Calculated properties

Task: estimate the DFT-PBEsol result for AgGa4AlS8 in P-42m (remark: doubtful).
Answer: hole mass (harmonic mean over directions) 1.055 m_e

Q: What does r2SCAN+D3(BJ) give for Lu4N2TeSSe in Cm (remark: doubtful)?
A: The hole mass (harmonic mean over directions) is 0.429 m_e.

Q: What does DFT-PBEsol give for Cs₂K₂BeAs₂ in R3̄m, no. 166?
A: The hole mass (harmonic mean over directions) is 1.398 m_e, the shear modulus (Hill average) is 5.07 GPa, the Young's modulus (Hill average) is 13.70 GPa, the elastic constant C11 is 25.40 GPa, the elastic constant C12 is 10.16 GPa and the elastic constant C13 is 8.30 GPa.

Task: estimate the DFT-PBEsol result for RbK2TlCl4 in P2/m (remark: doubtful).
Answer: hole mass (harmonic mean over directions) 1.670 m_e

Q: What does DFT-r2SCAN give for SrGa₄Se₇ in C2/c, no. 15 (remark: doubtful)?
A: The hole mass (harmonic mean over directions) is 1.148 m_e.

Task: estimate the DFT-PBEsol result for MgSnPAs in I2₁2₁2₁, no. 24.
Answer: hole mass (harmonic mean over directions) 0.196 m_e, shear modulus (Hill average) 23.53 GPa, Young's modulus (Hill average) 61.82 GPa, Poisson's ratio (Hill average) 0.313 and longitudinal speed of sound in a polycrystal 4.677 km/s

Task: estimate the DFT-r2SCAN result for LaZrTaO₆ in P3̄1c, no. 163 (remark: doubtful).
Answer: hole mass (harmonic mean over directions) 1.943 m_e

Q: What does r2SCAN+D3(BJ) give for TaNbO₂I₄ in Cm, no. 8 (remark: doubtful)?
A: The hole mass (harmonic mean over directions) is 1.605 m_e.

Q: What does SCAN give for BeMg₃S₂Te₂ in R3m, no. 160?
A: The hole mass (harmonic mean over directions) is 0.473 m_e.

Task: estimate the DFT-PBEsol result for NaB₂NbO₆ in R3̄, no. 148 (remark: doubtful).
Answer: hole mass (harmonic mean over directions) 1.905 m_e

Task: estimate the DFT-r2SCAN result for MgHg₂STe₂ in P3m1, no. 156 (remark: doubtful: the gap is so narrow that the bands may be inverted).
Answer: hole mass (harmonic mean over directions) 0.085 m_e

Q: What does DFT-r2SCAN give for KSrP in F4̄3m, no. 216 (remark: doubtful)?
A: The hole mass (harmonic mean over directions) is 1.457 m_e.